Simulation summary

RPBE run on CdNiSc4 (F-43m), compare: elements finished: RPBE equilibrium volume = 21.84 A^3/atom, formation energy computed using the RPBE functional = -0.292 eV/atom, highest RPBE on-site magnetic moment = 0.00 μ_B